With DFT-HSE06, we obtain for InSc3S6 in R3, #146 a computed E_gap of 2.41 eV.
With r²SCAN+U, we obtain for LiMn2O9P2 in Pnma, #62 an enthalpy of formation of -2.29 eV per atom.